According to transition-state theory on rev-vdW-DF2//r²SCAN+rVV10 (no better than guessing on published processes), the initial uptake of HfCl4 after the inhibitor iodoethane (100 Pa; a full layer wherever it stays) on pair of bare W(110) and, as its reference, amorphous SiO2 with 4.1 OH/nm² (precursor supplied at 10 Pa) (remark: this method missed its lab check on sticking probabilities; first steps on ideal surfaces, not a film's selectivity; one patch of a glass that a learned potential made; the limits are for a further step that takes 1 s or no time; the slab has a lower form; this approach missed its lab check on selectivity; uptake on W(110) is rough) has a lower limit of log10 of the uptake rate on W(110) over that on SiO2 (150 °C) of -17.9, a lower limit of log10 of the uptake rate on W(110) over that on SiO2 (250 °C) of -17.5, a lower limit of log10 of the uptake rate on W(110) over that on SiO2 (350 °C) of -16.9, a upper limit of log10 of the uptake rate on W(110) over that on SiO2 (150 °C) of -4.9, a upper limit of log10 of the uptake rate on W(110) over that on SiO2 (250 °C) of -4.5 and a upper limit of log10 of the uptake rate on W(110) over that on SiO2 (350 °C) of -3.8.